Task: estimate the optPBE-vdW result for orthorhombic tantalum cobalt iridium germanide (Ta₂CoIrGe₂) (Cmm2, #35) (remark: doubtful: it includes the strain energy of another functional's geometry).
Answer: formation energy -0.19 eV/atom

Task: estimate the BEEF-vdW result for Sc8AsPS4 (Amm2) (remark: doubtful: it includes the strain energy of another functional's geometry).
Answer: formation energy -1.51 eV/atom

Q: What does WC give for tetragonal scandium niobium germanide (ScNbGe) (I4/mmm, #139) (remark: doubtful: it includes the strain energy of another functional's geometry)?
A: The formation energy is -0.68 eV/atom.

Q: What does DFT-HSE06 give for tetragonal Fe₄CoPd₂Ni intermetallic (I4/mmm, #139) (remark: doubtful: it includes the strain energy of another functional's geometry)?
A: The formation energy is -0.19 eV/atom.

Task: estimate the MACE-MPA-0 (machine-learned potential) result for rhombohedral strontium tin oxide (Sr₄SnO₆) (R3̄c, #167).
Answer: formation energy -2.64 eV/atom

Task: estimate the r2SCAN+D4 result for orthorhombic AuCu₄ intermetallic (Immm, #71).
Answer: formation energy 0.00 eV/atom

Q: What does DFT (LDA) give for rhombohedral SrMg₂Pt intermetallic (R3m, #160) (remark: doubtful: it includes the strain energy of another functional's geometry)?
A: The formation energy is -0.48 eV/atom.

Task: estimate the DFT-PBEsol result for ZrTa2Al4 (I4/mmm).
Answer: formation energy -0.36 eV/atom

Task: estimate the TPSS result for orthorhombic Sr₃Cu₃Zn₈ intermetallic (Immm, #71) (remark: doubtful: it includes the strain energy of another functional's geometry).
Answer: formation energy -0.11 eV/atom

Task: estimate the MACE-MPA-0 (machine-learned potential) result for hexagonal Ca₂RhZn₃ intermetallic (P6₃/mmc, #194).
Answer: formation energy -0.42 eV/atom

Q: What does WC give for tetragonal Au₃AgIn₅ intermetallic (I4̄m2, #119) (remark: doubtful: it includes the strain energy of another functional's geometry)?
A: The formation energy is -0.12 eV/atom.

Q: What does DFT (LDA) give for tetragonal CrMn₂Ni₅ intermetallic (I4/mmm, #139) (remark: doubtful: it includes the strain energy of another functional's geometry)?
A: The formation energy is 0.02 eV/atom.

Task: estimate the SevenNet-0 (machine-learned potential) result for triclinic Cs₃RbCd₄O₂Se₄ (P1, #1).
Answer: formation energy -0.99 eV/atom

Task: estimate the DFT-HSE06 result for La4Zn4Si3Ge (C2).
Answer: formation energy -0.70 eV/atom

Task: estimate the DFT-PBEsol result for monoclinic Cd₃S₂Te (C2/c, #15).
Answer: formation energy -0.40 eV/atom

Q: What does r2SCAN+rVV10 give for Nb2Ir2GaBi (I-42d)?
A: The formation energy is -0.46 eV/atom.

Task: estimate the DFT-PBEsol result for monoclinic Cs₂Rb₂TeSSe₄ (Cm, #8).
Answer: formation energy -0.81 eV/atom

Q: What does optPBE-vdW give for monoclinic rhodium diantimonide (RhSb₂) (P2₁/c, #14) (remark: doubtful: it includes the strain energy of another functional's geometry)?
A: The formation energy is -0.40 eV/atom.

Q: What does SevenNet-l3i5 (machine-learned potential) give for KPbP (P63mc)?
A: The formation energy is -0.32 eV/atom.

Task: estimate the DFT-r2SCAN result for cubic barium lutetium tungsten oxide (Ba₂LuWO₆) (Fm3̄m, #225).
Answer: formation energy -3.14 eV/atom

Task: estimate the DFT-HSE06 result for hexagonal Co₂PdNi intermetallic (P6̄m2, #187) (remark: doubtful: it includes the strain energy of another functional's geometry).
Answer: formation energy 0.04 eV/atom

Q: What does MACE-MPA-0 (machine-learned potential) give for α-PbO2-type germanium(IV) oxide (Pbcn, #60)?
A: The formation energy is -1.75 eV/atom.
In the lab, GeO2 (phase not stated) shows a formation enthalpy of -551 kJ/mol (298 K).

Q: What does r2SCAN+SOC give for rhombohedral Ca₄La intermetallic (R3̄m, #166) (remark: doubtful: it includes the strain energy of another functional's geometry)?
A: The formation energy is 0.04 eV/atom.

Q: What does DFT-r2SCAN give for orthorhombic barium palladium sulfide (BaPdS₂) (Cmcm, #63)?
A: The formation energy is -1.45 eV/atom.

Task: estimate the rVV10 result for rhombohedral AlPSe₃ (R3, #146).
Answer: formation energy -0.35 eV/atom

Task: estimate the vdW-DF2 result for Na3LiAu4Br8 (R-3m) (remark: doubtful: it includes the strain energy of another functional's geometry).
Answer: formation energy -1.06 eV/atom

Q: What does MACE-MPA-0 (machine-learned potential) give for trigonal Ca₂H₃Br (P3̄m1, #164)?
A: The formation energy is -1.03 eV/atom.

Task: estimate the DFT-r2SCAN result for trigonal tantalum chromium sulfide (Ta₂CrS₆) (P3̄1m, #162) (remark: doubtful: it includes the strain energy of another functional's geometry).
Answer: formation energy -1.10 eV/atom

Q: What does DFT-r2SCAN give for orthorhombic Hg₃ZnSeTe₃ (Pmm2, #25)?
A: The formation energy is -0.32 eV/atom.

Q: What does DFT-HSE06 give for cubic Ti₂MoAu intermetallic (Fm3̄m, #225) (remark: doubtful: it includes the strain energy of another functional's geometry)?
A: The formation energy is -0.26 eV/atom.

Task: estimate the DFT (LDA) result for tetragonal ZrCoCu₂ intermetallic (I4/mmm, #139) (remark: doubtful: it includes the strain energy of another functional's geometry).
Answer: formation energy -0.21 eV/atom

Task: estimate the OFR2 result for tetragonal platinum telluride (PtTe) (P4₂/mmc, #131) (remark: doubtful: it includes the strain energy of another functional's geometry).
Answer: formation energy -0.25 eV/atom